Simulation summary

1. single-layer H-MoTe2 capped with an antiparallel PtS2 monolayer in the AbA AcB arrangement, sites lettered from the bottom, anions in capitals, strained to a common lattice: DFT-LDA (remark: not checked against measurements) stacking energy relative to AbA BaC 94.97 meV per unit cell, vertical distance between the nearest atomic planes of adjacent layers 3.838 Å, potential step (top vacuum minus bottom vacuum) -149.4 mV